3R-gallium selenide, neutral Se self-interstitial (Se_i), 28-atom cell, Se-rich by r2SCAN+D3(BJ) (remark: doubtful: it includes the strain energy of another functional's geometry) => defect formation energy 1.08 eV
hafnium digermanide, thin film exposing the (001) face, about 9 Å thick, with Lu for the outermost Hf by DFT (PBEsol) => calculated band gap 0.00 eV
orthorhombic zirconium disilicide (Fddd) by r2SCAN meta-GGA => calculated band gap 0.00 eV; vs measured: ZrSi2 (phase not stated): band gap 0 eV (metallic, no gap)
rhombohedral YIn2AlO6 (R3), Ce replacing Y (Ce_Y), 14.3% Ce by HSEsol => calculated widest gap near the Fermi level 3.074 eV, net spin moment of the cell 1 μB, largest spin moment on one atom 0.910 μB
hcp Al (P63/mmc), (0001) surface, 7.0 Å film by DFT (PBE) (remark: doubtful) => density of states within about 0.2 eV of the Fermi level 0.306 states/eV per atom
rosiaite (lead metaantimonate), (11-20) facet, 8.1 Å film by WC => calculated smallest direct gap 2.156 eV
tetragonal ordered EuS0.5Te0.5 (P4/mmm) by DFT (PBE) => volume 30.1 Å³/atom
orthorhombic CaPbHf2O6 (Pmm2) by DFT (PBEsol) => density 8.435 g/cm³, mean distance to the nearest neighbour 2.106 Å, lattice constant a 4.053 Å, lattice constant b 8.130 Å, lattice constant c 4.184 Å, mean distance from Hf to its 5 nearest neighbours 2.035 Å
PdAuSn2 (P-3m1) by DFT (PBE) => density of states within about 0.2 eV of the Fermi level 0.381 states/eV per atom, mean Fermi velocity 8.942 10⁵ m/s
hexagonal KHgSb (P63/mmc), neutral Hg-on-Sb antisite defect (Hg_Sb), 24-atom cell by PBE0 (remark: doubtful: the step to a band edge, which was taken from another method's bands, may not hold here) => calculated gap between filled and empty levels 0.000 eV
tetragonal ordered Hf0.5Ti0.5O2 (I-4m2), neutral Hf vacancy (V_Hf), 30-atom cell by DFT (PBEsol) => calculated widest gap near the Fermi level 2.148 eV, calculated gap between filled and empty levels 0.000 eV; vs measured: Hf0.5Ti0.5O2 (orthorhombic, Pbcn): optical gap 3.42 eV (film, annealed, indirect allowed transition, XPS Hf:Ti 0.38:0.62, optical absorption)
TiTaNbC3 (Pm), neutral C vacancy (site 3 of 6), 24-atom cell by r2SCAN meta-GGA => density of states within about 0.4 eV of the Fermi level 0.315 states/eV per atom
hexagonal Ta9FeCoS6 (P-6) by DFT (PBE) (remark: doubtful) => density of states within about 0.4 eV of the Fermi level 0.521 states/eV per atom
trigonal ordered Ta0.5Nb0.5N (P-3m1), (10-10) facet, 10.0 Å film by DFT (PBEsol) => calculated band gap 0.00 eV
ZrO2 (P42/nmc), (100) surface, 3.6 Å film by SevenNet-l3i5+D3(BJ) (machine-learned potential) => surface energy 1.13 J/m2; vs measured: ZrO2 (tetragonal, P42/nmc): mean surface energy 0.9 J/m² (nanostructure, surface enthalpy, nanocrystalline samples, area from XRD crystallite size, oxide melt solution calorimetry)
trigonal ordered W0.5Mo0.5S2 (P-3m1), neutral W self-interstitial (W_i), 36-atom cell by rVV10 => largest shift of a host atom 0.325 Å